Simulation summary

We ran RPBE on rescaled r2SCAN geometries on cleavage fracture on (11$\bar{2}$0) planes in Y (yttrium) (P6$_{3}$/mmc) (cut across the 1.84 Å interlayer gap) (remark: not checked against measurements) and found that its relaxed cleavage energy (sum over both faces, 1×1 cell) is 1.877 J/m², its unrelaxed cleavage energy (total for both faces) is 1.938 J/m² and its ideal cleavage strength (rigid separation, estimated at the opening where the r2SCAN stress peaks) is 8.21 GPa.

We ran r2SCAN ΔSCF on r2SCAN+rVV10 geometries on a Si atom (bonded to 2 H and 2 N) of intact adsorbed SiH2(NHtBu)2 on clean Ru(0001) (at a coverage of 0.63/nm²) (remark: not checked against measurements; at best metastable, as a reacted form is lower) and found that its core-level Si 2p3/2 binding-energy shift (relative to Si bonded to 2 H and 2 N in gaseous SiH2(NHtBu)2, after adding the adsorbate-free surface's work function) is -0.26 eV, its initial-state part of the Si 2p3/2 shift (relative to Si bonded to 2 H and 2 N in gaseous SiH2(NHtBu)2, after adding the adsorbate-free surface's work function) is 1.05 eV and its final-state (screening) part of the Si 2p3/2 shift (relative to Si bonded to 2 H and 2 N in gaseous SiH2(NHtBu)2, after adding the adsorbate-free surface's work function) is -1.31 eV.

When a C atom (bonded to 3 H and C) of intact adsorbed acetic acid on bare (0001)-oriented slab of hexagonal La$_{2}$O$_{3}$ (at a coverage of 0.83/nm²) is calculated with PBEsol ΔSCF on r2SCAN+rVV10 geometries (remark: its lab check passed, but had no case like this; at best metastable, as a reacted form is lower; a little less sure, as it converged slowly), the E$_{B}$(C 1s) (adsorbate-free surface E$_{vac}$ = 0, calibrated to one experimental line) is 289.31 eV.

When polar o-HfO$_{2}$ co-doped on the cation sublattice with La (6.25%) and Nb (6.25%) ((001)-oriented film at 0% biaxial strain, single Hf$_{28}$La$_{2}$Nb$_{2}$O$_{64}$ special quasirandom structure, lowest unconstrained polarization-switching path found for 32 formula units) is calculated with r2SCAN+rVV10 (remark: not checked against measurements), the energy barrier for polarization reversal is 40.1 meV per formula unit.

We ran DFT-r2SCAN on an O atom (bonded to 2 Ga and 1 Zn; 3.58 Å from the defect) at interstitial H (charge +1; as a hydroxyl; nearest metals Zn at 2.3 Å, In at 2.4 Å, Ga at 2.6 Å, In at 2.6 Å and Ga at 2.8 Å) in amorphous In-Ga-Zn oxide (In:Ga:Zn = 1:2:1) (remark: not checked against measurements; a learned potential made the glass; without the cell's charged background, about 0.2 eV higher per unit of positive charge; with the core hole its sign may differ) and found that its initial-state O 1s core-level binding energy shift relative to the O average in the defect-free film is 0.43 eV and its initial-state ΔBE(O 1s) vs. the same atom without the defect is 0.03 eV.

We ran r2SCAN-D4/SMD//B3LYP-D4 on the reaction of Si(CH$_{3}$)$_{2}$(CH$_{2}$Cl)(OSiH$_{3}$) with H$_{2}$O in water to give Si(OH)(CH$_{3}$)$_{2}$(CH$_{2}$Cl) and SiH$_{3}$(OH) (non-ionized species at 1 mol·L⁻¹ in pure water, solvent not modeled explicitly) (remark: checked against only a few measurements) and found that its ΔG$_{rxn}$ at 25 °C is 6.5 kJ/mol.

When an iron dopant on a silicon site (Fe$_{Si}$) in beta-carborundum (total magnetic moment 4 μB for q = 0 and 5 μB for q = -1) is calculated with DFT-r2SCAN (remark: from an extrapolated curve; such barriers missed their lab check, and real ones can be far lower), the classical hole-capture energy barrier from the crossing of the configuration-coordinate curves, initial charge -1 is 0.50 eV.

When an O atom (bonded to 2 Si at 1.64 to 1.65 Å with an angle of 153°; 2.5 Å from the defect's centre; 4.4 Å into the amorphous Si4O5N2 from the other interface) at a Si dangling bond (backed by two N and one O) with added OH (charge 0; 4.2 Å into the amorphous Si4O5N2 from the interface) in a stack of Si$_{4}$O$_{5}$N$_{2}$-covered Si(001) is calculated with r2SCAN ΔSCF on HSE06 geometries (remark: atoms' shifts narrowly missed their lab check; one small model of the interface), the O 1s XPS peak shift toward higher binding energy from the average position inside the amorphous Si$_{4}$O$_{5}$N$_{2}$ before the defect is introduced is 0.34 eV.

We ran ωB97M-V/C-PCM//B3LYP-D4 on the aqueous cleavage of the Sc-O bond of ScCl2(H2O)-OSc(OH)2(H2O) (a cluster model of Sc2O3) by H3PO4 (3 further explicit waters, etchant at 1 mol/L, a path on which the metal first binds the new group) (remark: this method missed its lab check; the change with temperature is unreliable; the metal has fewer neighbors than in many solids, so may react far more easily than its film; the metal may hold too few waters; ωB97M-V's barriers on metals are below measured ones; forms with a further bridge, which can be much lower, were left out) and found that its log10 of the per-bond transition state theory rate in s⁻¹ at 80 °C in 1 M etchant is 4.4 and its log10 of the per-bond transition state theory rate in s⁻¹ at 160 °C in 1 M etchant is 5.7.

We ran LAK on r2SCAN geometries on an O atom (bonded to 3 Ga at 1.87 to 1.98 Å) in amorphous In-Ga oxide (In:Ga = 1:2) (defect-free, quenched sample 6) (remark: such values missed their lab check; a learned potential made the glass) and found that its ¹⁷O quadrupole coupling constant (C_Q) is 4.87 MHz.

When the reaction CoCp2* → Co(cyclo[CCHCHCHCH])(Cp)* + H* on Co/Si-terminated CoSi(100) precovered with 5.1 CH3 per nm² (slab area 1.56 × 10⁻¹⁴ cm² per cell) is calculated with r2SCAN+rVV10//rev-vdW-DF2 (remark: the same calculation in rev-vdW-DF2 missed its lab check on clean surfaces' barriers; the slab's lower magnetic state isn't used), the reaction barrier measured from the adsorbed reactant is 0.06 eV and the E$_{TS}$(covered) − E$_{TS}$(clean), both relative to the gas phase is 0.66 eV.

When an O atom (bonded to O, and to 2 Ga of the surface) of intact adsorbed O3 on bare GaAs(110) (coverage 0.74 per nm²) is calculated with PBEsol ΔSCF on r2SCAN+rVV10 geometries (remark: not checked against measurements; at best metastable, as a reacted form is lower; a bond of the surface opens; less sure, as electrons probably drifted into a level that the hole pulls down), the O 1s core-level shift (CLS) from O bonded to O in the free O$_{3}$ molecule is -5.13 eV.